DFT results

bare buckled-dimer Si(100)-p(2×2) surface, band of the Mo-O stretch of O bonded to Mo and Si (mixed with the skeletal bend at Si bonded to O and three Si; one mode per cell) at the reacting site after the step MoO2Cl2 → MoO2Cl* + Cl*, 1.2 nm² cell; rev-vdW-DF2 (remark: not checked against measurements; the product may have lower forms); infrared intensity (per cell, field normal to the surface): 0.5 km/mol
alpha-cristobalite SiO2 (101) surface carrying 4.9 × 10¹⁴ single silanols/cm², band of the torsion of OH bonded to Si (one mode per cell) at the reacting site before the step O-HfCl3* + H2S → O-HfCl2(SH)* + HCl (earlier: HfCl4 binds at O-H and loses Cl as HCl), 1.6 nm² cell; r2SCAN+rVV10 (remark: not checked against measurements); infrared intensity (per cell, field normal to the surface): 3.5 km/mol
β-Si3N4(0001) with 6.0 NH2 and 6.0 NH per nm², band of the umbrella of CH3 bonded to Si (2 modes per cell) at the reacting site after the step N-H* + SiMe3Cl → N-SiMe2Cl* + CH4, 1.5 nm² cell; DFT-PBEsol (remark: not checked against measurements; the product may have lower forms); infrared intensity (per cell, field normal to the surface): 12 km/mol